## Al3GaAs2Sb2 in No. 25
DFT (PBEsol) results
theoretical Eg: 0.48 eV

## (11-20)-oriented Al2NP surface in No. 160, 3.4 Å film
PBE+D3(BJ) results
ionization potential: 5.74 eV

## ilmenite-type magnesium metastannate in No. 148
DFT (PBEsol) results
⟨ε∞⟩: 3.869
isotropically averaged refractive index n(λ → ∞): 1.967
birefringence (ne − no): -0.093

## tantalum molybdenum selenide (TaMoSe4) in No. 8
DFT-LDA results
DOS within ~0.2 eV of EF: 0.581 states/eV per atom

## ordered In0.5Ga0.5P in No. 31, Si-for-Ga substitution (SiGa), under -2.25% of biaxial strain in the (001) plane, 1 in 8
r²SCAN+rVV10 results
remark: doubtful: it includes the strain energy of another functional's geometry
substitution energy: 1.74 eV

## beryllium tin phosphide (BeSnP2), (110) slab, about 10 Å thick (on the ordered crystal's own axes), with As for the outermost P
DFT (PBEsol) results
ionization potential: 4.92 eV

## titanium platinum silicide (TiPtSi) in No. 216, (110) surface, 8.3 Å film
rev-vdW-DF2 results
ionization potential: 4.34 eV

## (010)-oriented Ga2GeSiO7 surface in No. 8, 4.1 Å film
DFT (PBE) results
ionization potential: 6.20 eV